Within r2SCAN, Ca2As5P (space group Cm) is found to have an E_f of -0.7 eV atom⁻¹.
hexagonal ZrWN₂ (space group P6̄) was studied in PBEsol, where its E_f equals -1.2 eV atom⁻¹.
Within r2SCAN, trigonal Zn₆S₂SeTe₃ (space group P3m1) is found to have an E_f of -0.7 eV atom⁻¹.
Within PBEsol, monoclinic GeBiSbTe₄ (space group C2/m) (remark: doubtful: it includes the strain energy of another functional's geometry) is found to have an E_f of -0.1 eV atom⁻¹.
Within SevenNet-0 (machine-learned potential), ScTaO4 (space group I-4m2) is found to have an E_f of -3.2 eV atom⁻¹.
triclinic Na₆AsPS₄Se₄ (space group P1) was studied in LDA (remark: doubtful: it includes the strain energy of another functional's geometry), where its E_f equals -0.8 eV atom⁻¹.
tetragonal CdSiBi₂ (space group I4̄2d) was studied in r2SCAN, where its E_f equals 0.2 eV atom⁻¹.
orthorhombic NbPSe (space group Immm) was studied in PBE (remark: doubtful: it includes the strain energy of another functional's geometry), where its E_f equals -0.7 eV atom⁻¹.
Within TPSS, cubic Li₃NbS₄ (space group P4̄3m) is found to have an E_f of -1.1 eV atom⁻¹.
monoclinic BeGa₂O₄ (space group P2₁/m) was studied in MACE-MPA-0 (machine-learned potential), where its E_f equals -2.2 eV atom⁻¹.
Within PET-MAD-S 1.6 (machine-learned potential), triclinic AgSiF₆ (space group P1̄) (remark: doubtful: it includes the strain energy of another functional's geometry) is found to have an E_f of -2.6 eV atom⁻¹.
monoclinic Hg₄Zn₂Se₃Te₃ (space group Pm) was studied in PBEsol, where its E_f equals -0.3 eV atom⁻¹.
Within r2SCAN+SOC, W3GeSi5 (space group Fmm2) (remark: doubtful: it includes the strain energy of another functional's geometry) is found to have an E_f of -0.2 eV atom⁻¹.
Measurements on In2S3 (I41/amd) find a formation enthalpy of -355.8 kJ/mol, or -0.7375 eV/atom (298 K). ε-indium sulphide was studied in MACE-MPA-0 (machine-learned potential), where its E_f equals -0.5 eV atom⁻¹.
Within optB88-vdW, rhombohedral BiSbSe₂Te (space group R3m) (remark: doubtful: it includes the strain energy of another functional's geometry) is found to have an E_f of -0.2 eV atom⁻¹.
Within PBEsol, monoclinic In₂Al₂GaAs₅ (space group C2) is found to have an E_f of -0.3 eV atom⁻¹.
trigonal BaCaRe₂H₁₈ (space group P3̄m1) was studied in r2SCAN (remark: doubtful: it includes the strain energy of another functional's geometry), where its E_f equals -0.3 eV atom⁻¹.
Within PBE, monoclinic HfSiC₂ (space group Cm) is found to have an E_f of -0.1 eV atom⁻¹.
Within PBE, HfSn3O8 (space group C2) is found to have an E_f of -1.8 eV atom⁻¹.
monoclinic Cd₂Al₄Se₅S₃ (space group Cm) was studied in LDA, where its E_f equals -0.9 eV atom⁻¹.
Within PET-OMat-S (machine-learned potential), orthorhombic Ru₂Ni₃Si₁₀ (space group Immm) is found to have an E_f of -0.4 eV atom⁻¹.
Within PET-MAD-S 1.6+D3(BJ) (machine-learned potential), monoclinic Bi₂Sb₂Se₃TeS₂ (space group Cm) is found to have an E_f of -0.3 eV atom⁻¹.
tetragonal CrFeAs (space group P4/nmm) was studied in MACE-MPA-0 (machine-learned potential), where its E_f equals -0.1 eV atom⁻¹.
Within SevenNet-l3i5 (machine-learned potential), monoclinic Rb₂Mg₈YLuSb₈ (space group C2/m) is found to have an E_f of -0.5 eV atom⁻¹.